First-principles data

Ba3FeSn2O9 (space group #164) / r2SCAN+rVV10 / density of states within about 0.4 eV of the Fermi energy: 0.103 states/eV per atom / spin polarisation in the vicinity of the Fermi level: 91.53 % / largest single-site spin moment (m_max): 3.461 μ_B
Nb4Co4Ga2SbAs (space group #82) / DFT-PBEsol / mixing energy relative to Nb2Co2GaSb and Nb2Co2GaAs in the I-42d structure: 8.878 meV per atom / hole conductivity effective mass (directional harmonic mean): 0.413 mₑ
Zn3GaAlN4 (space group Cc), neutral Zn-on-Ga antisite, 36-atom cell / Hartree-Fock / net spin magnetisation per cell: 1 μ_B / largest single-site spin moment (m_max): 0.677 μ_B
NiAs-type TiS, S-site Se, site fraction 1/18 / SCAN+rVV10 / density of states within about 0.4 eV of the Fermi energy: 0.606 states/eV per atom